We ran r2SCAN with semicore states on an O atom (bonded to 3 In and 1 Ga at 2.11 to 2.23 Å) in amorphous oxide with a metal composition of In:Ga:Zn = 3:2:1 (defect-free, quenched sample 7) (remark: such values missed their lab check; a learned potential made the glass) and found that its quadrupole coupling C_Q of ¹⁷O is -2.99 MHz.

When one impact of a neutral 50 eV Xe atom on fluorinated (-111) surface of monoclinic HfO2 with 18.3 fluorine atoms per square nanometer (incident along the normal, on a line that passes 1.14 Å from F 1.0 Å above the top and 1.30 Å from Hf 0.5 Å below the top, slab at 0 K, depths below the host's highest atom, negative above it) is calculated with r2SCAN molecular dynamics (remark: one trajectory, not a mean), the kinetic energy of the projectile (at 1.3 fs) is 50.02 eV, the kinetic energy of the projectile (at 8.9 fs) is 49.93 eV, the kinetic energy of the projectile (at 16.5 fs) is 48.99 eV, the kinetic energy of the projectile (at 24.3 fs) is 44.73 eV, the kinetic energy of the projectile (at 32.6 fs) is 37.34 eV and the kinetic energy of the projectile (at 41.6 fs) is 27.71 eV.